HSE06 ΔSCF on r2SCAN+rVV10 geometries run on amorphous SiO2 with 4.1 OH groups/nm², C atom (in C2H7NSi; bonded to 3 H and N; one of 2 alike) of the adsorbed product of the step O-H* + O-SiH(NMe2)2* → (O)2SiH(NMe2)* + HNMe2 (earlier: SiH(NMe2)3 binds at O-H and loses NMe2 as HNMe2), adsorption density 0.69 nm⁻² (remark: its lab check passed, but had no case like this; one small patch, and a learned potential made the glass; the surface is metastable, as it has a lower form; the product may have lower forms) finished: E_B(C 1s) (adsorbate-free surface E_vac = 0, calibrated to one experimental line) = 291.46 eV